DFT results

ScTaCo6 (space group No. 225), (1 1 0) surface; r2SCAN; surface energy γ: 2.36 J m-2
Ni12Ga7GeAs4 (space group No. 187), (0001) surface, spin-unpolarized; r2SCAN; surface energy γ: 1.19 J m-2
TaFe3 (space group No. 63), (0 1 0) surface; r2SCAN; surface energy γ: 2.53 J m-2
YRhSb (space group No. 62), (2 1 0) surface; r2SCAN; surface energy γ: 1.16 J m-2
BaCuTiTe3 (space group Cmcm), (131) surface; PBEsol; surface energy γ: 0.38 J m-2
HfAsTe (space group No. 71), (0 0 1) surface; r2SCAN+rVV10; surface energy γ: 0.59 J m-2
NaLi3S2 (space group P-3m1), (01-11) surface; r2SCAN; surface energy γ: 0.21 J m-2
CoPd5Ge3 (space group No. 38), (1 4 0) surface; r2SCAN; surface energy γ: 1.34 J m-2